Calculated properties

When SrLaAl3O7 (Cmm2) is calculated with DFT-r2SCAN, the distance to the next valence band is 0.00 eV.
We ran DFT-r2SCAN on tetragonal BiGaO₂S (P4mm) and found that its distance to the next valence band is 0.35 eV.
When rhombohedral PdPt₃S₈ (R3̄m) is calculated with r2SCAN+rVV10, the distance to the next valence band is 0.23 eV.
We ran DFT-r2SCAN on monoclinic BaMg₃GeN₄ (Cm) and found that its distance to the next valence band is 0.05 eV.
When KNaAl2O(AsO4)2 (Pnma) is calculated with DFT-r2SCAN, the distance to the next valence band is 0.00 eV.
When monoclinic Bi₄O₅Br₂ (P2₁) is calculated with DFT-r2SCAN, the distance to the next valence band is 0.00 eV.
When RbLiPdF6 (P312) is calculated with DFT-r2SCAN, the distance to the next valence band is 0.00 eV.
When Ba8Bi4O17 (Cm) is calculated with DFT-r2SCAN, the distance to the next valence band is 0.76 eV.